DFT results

hybrid DFT (HSE06) gives the polar Pca2₁ phase of ZrO₂ with 3.12 cat.% Sr and compensating vacancies on 1.56% of O sites (unstressed, one Zr₃₁SrO₆₃ special quasi-random structure, single-domain, long axis labelled 1, positive 3 along the polarization relative to the fluorite parent phase) (remark: not checked against measurements) a C11 of 335 GPa, a C22 of 379 GPa, a C33 of 379 GPa, a C23 of 124 GPa, a C13 of 99 GPa and a C12 of 129 GPa. transition-state theory on r2SCAN+rVV10 gives the reaction O-H* + Ru(tmm)(CO)3 → O-Ru(CO)3(tmm·H)* (Ru(tmm)(CO)3 = tricarbonyl(trimethylenemethane)ruthenium) at a full inhibitor layer of (dimethylamino)trimethylsilane (bound by SiMe3(NMe2) + H* → SiC3H9* + C2H7N; 2.7 per nm²), less one molecule per cell, on amorphous Al₂O₃ with 7.2 OH per 100 Å² of surface (supercell area 1.11 nm², p_gas = 10 Pa) (remark: not checked against measurements; one patch of a glass that a learned potential made; the slab has a lower form; with estimated vibrations) an Arrhenius activation energy of the surface reaction starting from the adsorbed state at 250 °C of 1.25 eV, a log₁₀ of the Arrhenius prefactor for the surface reaction starting from the adsorbed state, in s⁻¹, at 250 °C of 12.4, a decadic logarithm of the rate coefficient in s⁻¹ for reaction out of the adsorbed state at 250 °C of 0.3, a decadic logarithm of the reverse reaction rate constant, k in s⁻¹, at 250 °C of 3.2 and a log10(r_fwd / s⁻¹) per site at 250 °C, reverse reaction neglected of -7.1.